Calculated properties

We ran DFT-PBE on B₃NPAs (P3m1, #156) and found that its shear modulus (Hill average) is 83.67 GPa, its Young's modulus (Hill average) is 215.5 GPa, its elastic constant C11 is 261.8 GPa, its elastic constant C12 is 168.9 GPa, its elastic constant C13 is 51.25 GPa and its elastic constant C33 is 460.6 GPa.

We ran GFN1-xTB (tight binding) on ordered Ge₀.₆₂₅Si₀.₃₇₅ (P3m1, #156) (+3.6% uniaxial strain along [1-100]) and found that its energy relative to the unstrained cell is 9.364 meV/atom and its uniaxial stress, positive in tension is 3.532 GPa.

When a 2D sheet of antimony telluride (+3% biaxial strain in its plane) is calculated with DFT (r2SCAN), the electron affinity is 4.6 eV.

We ran PET-MAD-S 1.6 (machine-learned potential) on Ge₂BiSbTe₅ (Cm, #8) (-0.75% biaxial strain in the (001) plane) and found that its volume is 32 Å³/atom.